{"compound": "hydroxylated α-cristobalite SiO2(101) (single silanols, 4.9 OH/nm²)", "system": "band of the Si-O stretch of OH bonded to Hf and Si (mixed with the torsion of OH bonded to Si; 2 modes per cell) at the reacting site before the step Hf-O-H* + HfCl4 → Hf-O-HfCl3* + HCl (earlier: HfCl4 binds at O-H and loses Cl as HCl, then H2O replaces the grafted group's Cl with OH, releasing HCl (three times)), computational cell 1.6 nm² in area", "method": "r2SCAN+rVV10", "remark": "such values missed their lab check in r2SCAN+rVV10", "harmonic wave number of the lowest-energy mode in the band [1/cm]": 839, "upper end of the band's harmonic frequency range [1/cm]": 857, "ω_harm for an E-field along the surface normal [1/cm]": 855, "harmonic frequency for in-plane polarization [1/cm]": 842}
{"compound": "hydroxylated α-Al2O3(0001) surface with 15.3 bridging OH groups per nm²", "system": "band of the bend of OH bonded to two Al (the 2nd highest in wavenumber of 3 such; 5 modes per cell) at the reacting site after the step O-H* + (O)2MoF4* → (O)3MoF3* + HF (earlier: MoF6 binds at O-H and loses F as HF, then the grafted group loses F as HF to another O-H), computational cell 1.4 nm² in area", "method": "r2SCAN+rVV10", "remark": "such values missed their lab check in r2SCAN+rVV10; the product may have lower forms", "harmonic wave number of the lowest-energy mode in the band [1/cm]": 871, "upper end of the band's harmonic frequency range [1/cm]": 958, "ω_harm for an E-field along the surface normal [1/cm]": 878, "harmonic frequency for in-plane polarization [1/cm]": 910}
{"compound": "β-Si3N4(0001) with 6.0 NH2 and 6.0 NH per nm²", "system": "band of the rock of NH2 bonded to Si (2 modes per cell) at the reacting site after the step N-H* + Si(nPr)Cl3 → N-Si(nPr)Cl2* + HCl, 1.5 nm² cell", "method": "r2SCAN+rVV10", "remark": "such values missed their lab check in r2SCAN+rVV10; the product may have lower forms", "harmonic wave number of the lowest-energy mode in the band [1/cm]": 875, "upper end of the band's harmonic frequency range [1/cm]": 900, "ω_harm for an E-field along the surface normal [1/cm]": 899, "harmonic frequency for in-plane polarization [1/cm]": 883}
{"compound": "clean Ru(0001)", "system": "band of the antisymmetric deformation of CH3 bonded to Pt (6 modes per cell) at the reacting site after the step Pt(MeCp)Me3 → C9H15Pt* + H* (Pt(MeCp)Me3 dissociates at a C-H bond of the ring's methyl), computational cell 1.0 nm² in area", "method": "r2SCAN+rVV10", "remark": "such values missed their lab check in r2SCAN+rVV10; the product may have lower forms", "harmonic wave number of the lowest-energy mode in the band [1/cm]": 1432, "upper end of the band's harmonic frequency range [1/cm]": 1462}
{"compound": "Si(111), with one OH on each top Si atom", "system": "band of the Si-O stretch of OH bonded to Si (4 modes per cell) at the reacting site after the step O-H* + MoO2Cl2 → O-MoO2Cl* + HCl, 1.2 nm² cell", "method": "r2SCAN+rVV10", "remark": "an idealized termination; the product may have lower forms", "harmonic wave number of the lowest-energy mode in the band [1/cm]": 804, "upper end of the band's harmonic frequency range [1/cm]": 835, "ω_harm for an E-field along the surface normal [1/cm]": 828, "harmonic frequency for in-plane polarization [1/cm]": 812}
{"compound": "amorphous InGaZnO4 surface with 6.9 OH groups per nm²", "system": "band of the bend of OH bonded to Ga and In (mixed with the bend of OH bonded to two Zn; the 4th highest in wavenumber of 4 such; 2 modes per cell) at the reacting site before the step O-SiH2(NEt2)* + H2O → O-SiH2(OH)* + HNEt2 (earlier: SiH2(NEt2)2 binds at O-H and loses NEt2 as HNEt2), computational cell 1.2 nm² in area", "method": "r2SCAN+rVV10", "remark": "such values missed their lab check in r2SCAN+rVV10; one small patch, and a learned potential made the glass", "harmonic wave number of the lowest-energy mode in the band [1/cm]": 742, "upper end of the band's harmonic frequency range [1/cm]": 771, "ω_harm for an E-field along the surface normal [1/cm]": 753, "harmonic frequency for in-plane polarization [1/cm]": 762}